Calculations on the reaction [C2HN3]H* + RuO4 → [C2HN3]ORuO2(OH)* at a full inhibitor layer of 1,2,4-triazole (bound by triazole + OH* → C2H2N3* + H2O; 3.4 per nm²) on amorphous SiO2 with 4.1 OH per nm² (1.45 nm² cell, gas at 10 Pa) with transition-state theory on optB88-vdW//r2SCAN+rVV10 (remark: not checked against measurements; one patch of a glass that a learned potential made; the slab has a lower form; with estimated vibrations) yield an Arrhenius E_a of the reaction from the adsorbed state at 250 °C of 1.04 eV, a log10 of the rate constant from the adsorbed state in s⁻¹ at 250 °C of 1.7, a log10 of the backward rate constant (s⁻¹) at 250 °C of -5.6 and a decadic logarithm of the reaction probability per incident molecule at 250 °C of -9.7.

With transition-state theory on rev-vdW-DF2//r2SCAN+rVV10, we obtain for the reaction SiMe3(NEt2) → C7H18NSi* + H* (by C-H scission, on the surface's metal atoms; SiMe3(NEt2) = (diethylamino)trimethylsilane) on TiN(100) (clean surface) (1.16 nm² cell, gas at 10 Pa) (remark: this method missed its lab check on sticking probabilities; with estimated vibrations) an Arrhenius E_a of the reaction from the adsorbed state at 250 °C of 1.64 eV, a log10 of the rate constant from the adsorbed state in s⁻¹ at 250 °C of -2.0, a log10 of the backward rate constant (s⁻¹) at 250 °C of 5.5 and a decadic logarithm of the reaction probability per incident molecule at 250 °C of -14.7.

Calculations on the reaction O-H* + HfCl4 → O-HfCl3* + HCl at a full inhibitor layer of aniline (bound by aniline + OH* → C6H6N* + H2O; 2.7 per nm²) on amorphous MoO3 slab with a surface OH density of 4.1 per nm², modeling the native oxide on molybdenum (1.46 nm² cell, gas at 10 Pa) with transition-state theory on optB88-vdW//r2SCAN+rVV10 (remark: not checked against measurements; from a constrained structure, not a true saddle; one patch of a glass that a learned potential made; with estimated vibrations) yield an Arrhenius E_a of the reaction from the adsorbed state at 250 °C of 0.46 eV, a log10 of the rate constant from the adsorbed state in s⁻¹ at 250 °C of 8.7 and a decadic logarithm of the reaction probability per incident molecule at 250 °C of 0.0.

Calculations on the reaction Ru(dmbd)(CO)2* + H2 → Ru(dmbd)(CO)2(H2) (which leaves the surface) on β-Si3N4(0001) with 6.0 OH and 6.0 NH per nm², carrying the product of Ru(dmbd)(CO)3 → Ru(dmbd)(CO)2* + CO (1.50 nm² cell, gas at 10 Pa) with transition-state theory on rev-vdW-DF2//r2SCAN+rVV10 (remark: not checked against measurements; the saddle may be that of another motion; the slab has a lower form) yield an Arrhenius E_a of the reaction from the adsorbed state at 250 °C of 0.45 eV, a log10 of the rate constant from the adsorbed state in s⁻¹ at 250 °C of 8.1, a log10 of the backward rate constant (s⁻¹) at 250 °C of 8.4 and a decadic logarithm of the reaction probability per incident molecule at 250 °C of -4.8.

Calculations on the reaction Ru(PhEt)(Et-chd) → C16H21Ru* + H* (by C-H scission; Ru(PhEt)(Et-chd) = (1-ethyl-1,4-cyclohexadiene)(ethylbenzene)ruthenium) on bare Mo(110) surface (1.12 nm² cell, gas at 10 Pa) with transition-state theory on r2SCAN+rVV10 (remark: this method missed its lab check on sticking probabilities; crowded by its periodic images; the adsorbed molecule has a nearly broken bond) yield an Arrhenius E_a of the reaction from the adsorbed state at 250 °C of 0.36 eV, a log10 of the frequency factor for reaction of the adsorbed molecule in s⁻¹ at 250 °C of 13.8 and a log10 of the rate constant from the adsorbed state in s⁻¹ at 250 °C of 10.3.

With transition-state theory on optB88-vdW//r2SCAN+rVV10, we obtain for the reaction O-[C3H9Si]* + Hf(NMe2)4 → O-Hf(NMe2)3* + [C3H9Si]NMe2 (Hf(NMe2)4 = tetrakis(dimethylamido)hafnium) at a full inhibitor layer of (dimethylamino)trimethylsilane (bound by SiMe3(NMe2) + H* → SiC3H9* + C2H7N; 3.9 per nm²) on a-Ta2O5 (4.7 OH/nm²) (1.27 nm² cell, gas at 10 Pa) (remark: not checked against measurements; from a constrained structure, not a true saddle; one patch of a glass that a learned potential made; the slab has a lower form; with estimated vibrations) an Arrhenius E_a of the reaction from the adsorbed state at 250 °C of 3.44 eV, a log10 of the rate constant from the adsorbed state in s⁻¹ at 250 °C of -24.7 and a decadic logarithm of the reaction probability per incident molecule at 250 °C of -35.7.

Calculations on the reaction O-H* + Hf(OtBu)4 → O-Hf(OtBu)3* + tBuOH (Hf(OtBu)4 = tetrakis(tert-butoxo)hafnium) at a full inhibitor layer of butanethiol (bound by BuSH + OH* → C4H9S* + H2O; 3.3 per nm²) on a-HfO2 (6.7 OH/nm²) (1.19 nm² cell, gas at 10 Pa) with transition-state theory on rev-vdW-DF2//r2SCAN+rVV10 (remark: not checked against measurements; a surface atom is drawn up, over an unknown barrier; an unconfirmed saddle; crowded by its periodic images; one patch of a glass that a learned potential made; with estimated vibrations) yield an Arrhenius E_a of the reaction from the adsorbed state at 250 °C of 1.71 eV and a log10 of the rate constant from the adsorbed state in s⁻¹ at 250 °C of -6.8.

With transition-state theory on r2SCAN+rVV10, we obtain for the reaction O-H* + Mo(NtBu)2(NMe2)2 → O-Mo(NtBu)2(NMe2)* + HNMe2 (Mo(NtBu)2(NMe2)2 = bis(tert-butylimido)bis(dimethylamido)molybdenum) on a-TiO2 (4.1 OH/nm²) (1.46 nm² cell, gas at 10 Pa) (remark: this method missed its lab check on sticking probabilities; a lower path may exist; one patch of a glass that a learned potential made; with estimated vibrations) an Arrhenius E_a of the reaction from the adsorbed state at 250 °C of 0.23 eV, a log10 of the frequency factor for reaction of the adsorbed molecule in s⁻¹ at 250 °C of 13.9, a log10 of the rate constant from the adsorbed state in s⁻¹ at 250 °C of 11.7, a log10 of the backward rate constant (s⁻¹) at 250 °C of 2.7 and a decadic logarithm of the reaction probability per incident molecule at 250 °C of 0.0.